HSE12 gives the (10-10) surface of Hf5In in P-62m (18.8 Å film) a work function of 3.08 eV.